Computed values

amorphous HfO2 with 6.7 OH per nm², reaction O-H* + GaMe3 → O-GaMe2* + CH4 (GaMe3 = trimethylgallium) at a full inhibitor layer of butanethiol (bound by BuSH + OH* → C4H9S* + H2O; 3.3 per nm²), less one molecule per cell,, 1.19 nm² cell, gas at 10 Pa; transition-state theory on ωB97M-V//r2SCAN+rVV10 (remark: not checked against measurements; one patch of a glass that a learned potential made; with estimated vibrations); Arrhenius activation energy of the reaction from the adsorbed state (250 °C): 1.06 eV; log10 of the rate constant of the reaction from the adsorbed state in s⁻¹ (250 °C): 2.9; log10 of the reverse rate constant in s⁻¹ (250 °C): 1.4; Arrhenius activation energy of desorption of the gaseous product (250 °C): 0.05 eV; log10 of the rate constant of desorption of the gaseous product in s⁻¹ (250 °C): 12.2; log10 of the reaction probability per collision (250 °C): -6.4